Calculated properties

[RPA+ on HSE06's orbitals] Hf1 O2, interstitial lanthanum (La_i) diffusion, monoclinic, q=+3 (remark: In r2SCAN a form with the displaced host atom further from the guest, or the host further rearranged, lies up to 0.1 eV below the lowest compact form; this method missed its lab check): migration barrier (along [1 1 0]) = 2.09 eV